cubic diamond (C), Mg<sub>C</sub>-C<sub>i</sub> pair, q = -2, point group C1, approximately Cs by HSE06 at r²SCAN's lattice (remark: the defect has a further local mode, which wasn't calculated) => mean C–C distance (defect C to 2 neighbours) 1.533 Å